Calculations on Mg2AsF (P21/m) with DFT-HSE06 yield a calculated minimum direct energy gap of 1.80 eV.
With DFT-r2SCAN, we obtain for TaNiPt2 (Pmmn, #59) a magnetization M of 0.00 μB/atom.
With DFT-PBEsol, we obtain for potassium ozonide (KO3) (I4/mcm, #140) a μ_0M (PBEsol) of 0.00 T.
With DFT-r2SCAN, we obtain for K3NaP2O6F2 (P-3m1, #164) a bulk elastic modulus of 38 GPa.
Calculations on Ta2WRe (Fm-3m, #225) with DFT-r2SCAN yield a V/N of 16.5 Å^3/atom.
Calculations on O1-NiO2 (P-3m1) with r2SCAN+U+rVV10 yield a bulk elastic modulus of 85 GPa.
Calculations on Cd4ZnSe5 (Cmc2_1, #36) with HSE06+D3 yield a calculated minimum direct energy gap of 1.78 eV, a calculated band-gap energy (incl. SOC) of 1.65 eV, a density ρ of 5.70 g/cm3 and a formation energy with respect to competing phases of 5 meV/atom.
Calculations on AcBi3S6 (P2_1/m, #11) with r2SCAN+rVV10 yield a formation energy per atom of -0.97 eV atom⁻¹.
Calculations on the (131) surface of Y2ZrN3 (C2/m) with DFT-r2SCAN yield a vacuum work function of 1.68 eV.
With DFT-r2SCAN, we obtain for Co8Pt3(1 0 3) (I4/mmm, #139) a surface energy per unit area of 2.27 J m-2.
Calculations on MAB phase manganese aluminium boride (Cmmm, #65) with r2SCAN+DMFT at 600 K with a fixed double counting yield a smaller of the magnetic-ion shares of the valence and conduction band edge states in DMFT, taken as 0 when no gap exists or a wide band sets it of 0.00 %.
Calculations on K3PtH5 (P4/mbm) with DFT-r2SCAN yield a first-stage gravimetric H2 release capacity of 0.32 %.
With r2SCAN+U, we obtain for K4Ni3O6 (P1, #1) a bulk elastic modulus of 42 GPa.
Calculations on Hf2TaSi2 (P4/mbm, #127) with DFT-r2SCAN yield a formation energy per atom of -0.84 eV atom⁻¹.
Calculations on chalcopyrite BeSnAs2 with DFT-HSE06 yield a calculated minimum direct energy gap of 1.55 eV.
Calculations on double perovskite Ba2NiMoO6 (transition: Néel) with r2SCAN+U fit to orders yield a mean-field Néel temperature T_N from energy mapping of 51 K, a Weiss constant from a fit to ordered spin states of -60 K, a magnon bandwidth from energy mapping of 14 meV and a magnon velocity from energy mapping of 10.1 km/s.